Computed values

With optB86b-vdW, we obtain for a Bi-on-S substitution (Bi_{S}) in BeCd3S4 (P-43m) (1 in every 16 substituted) a net μ_spin per cell of 0.998 μ_B and a largest atomic spin magnetic moment of 0.261 μ_B. With DFT-PBEsol, we obtain for a Fe-on-Cu substitution (Fe_{Cu}) in chalcopyrite CuInSe2 (dopant: Fe, 25%) a net μ_spin per cell of 3.042 μ_B and a largest atomic spin magnetic moment of 2.695 μ_B.